DFT results

Calculations on trigonal O2 P2 S1 (P-3m1) with LAK yield a N(E) within ~0.2 eV of E$_{F}$ of 0.153 states/eV per atom.
With PBEsol+DMFT, we obtain for trigonal Ag2 Co3 Cu3 (P3m1) a calculated E$_{g}$ of 0.0 eV.
Calculations on trigonal ordered Mg$_{0.75}$Hg$_{0.25}$O (P3m1) with PET-OMAD-S (machine-learned potential) yield an arithmetic mean of the Voigt and Reuss shear moduli of 13.88 GPa, a polycrystalline Young's modulus (Hill) of 39.91 GPa, an elastic tensor component C$_{11}$ of 139.2 GPa, an elastic tensor component C$_{12}$ of 81.48 GPa, an elastic tensor component C$_{13}$ of 87.06 GPa and an elastic tensor component C$_{33}$ of 186.8 GPa.
With r²SCAN-L, we obtain for Ga4PAs3 (P-4m2) a heat of formation of -0.4 eV/atom.
Calculations on PbCu2O3 (Cmmm) with HSE06 yield a calculated E$_{g}$ of 0.0 eV.
Calculations on orthorhombic Cr1 Ga1 Ir2 O8 (Immm) with rMS-RPBEl (remark: doubtful: it includes the strain energy of another functional's geometry) yield a ΔH$_{mix}$ relative to IrGaO$_{4}$ (Cmmm) and IrCrO$_{4}$ (Cmmm) of -4.053 meV per atom.
Calculations on orthorhombic tridymite (SiO2) (C2221) (+2% biaxial strain in the (100) plane, other dimensions held) with HISS yield a calculated E$_{g}$ of 8.2 eV. In the lab, unstrained SiO2 (amorphous, fused silica) shows a band gap of 9.0 eV (298 K).
With rVV10, we obtain for tetragonal Te2 V3 (I4/mmm) an a-axis lattice constant of 3.323 angstrom, a cell length c of 18.10 angstrom, a D$_{calc}$ of 6.783 g/cc and a mean distance to the closest neighbouring atom of 2.698 angstrom.
With r2SCAN, we obtain for hexagonal Nb1 Ru3 (P6$_{3}$/mmc) (lattice fixed to that of VRu$_{3}$) a mean distance to the closest neighbouring atom of 2.625 angstrom and a ⟨d⟩ from the Nb site to its 12 NNs of 2.671 angstrom.
Calculations on monoclinic As1 Ca5 P7 (Cm) with PBEsol yield an orientationally averaged effective hole mass (harmonic average) of 0.563 m₀, an arithmetic mean of the Voigt and Reuss shear moduli of 39.04 GPa, a polycrystalline Young's modulus (Hill) of 95.03 GPa, an ω$_{max}$(Γ) of the simulation cell of 461.8 cm^-1, a ΔH$_{mix}$ relative to Ca$_{5}$P$_{8}$ (C2/m) and Ca$_{5}$As$_{8}$ (C2/m) of -2.553 meV per atom and a Hill-averaged Poisson ratio of 0.217.
With PET-OMat-S (machine-learned potential), we obtain for ZrS2 (Pbca) a mean atomic volume of 20 Å³ per atom.
With HSEsol, we obtain for monoclinic K1 La2 Nb1 O6 (C2/m) ((001) plane strained biaxially by +1%) a calculated E$_{g}$ of 5.2 eV.
With PBEsol, we obtain for rhombohedral O6 Sc2 Sn1 Zn1 (R3) a heat of formation of -2.6 eV/atom.
Calculations on hexagonal C1 Ga1 Hf2 (P6$_{3}$/mmc) with rev-vdW-DF2 yield a N(E) within ~0.2 eV of E$_{F}$ of 0.299 states/eV per atom.
Calculations on rhombohedral Ta3 W1 Zr2 (R-3m) with PBEsol (remark: without LO-TO splitting) yield a highest optical phonon frequency at Γ of 238 cm^-1.
With LDA, we obtain for Ag3Al (I4/mmm) a heat of formation of -0.1 eV/atom.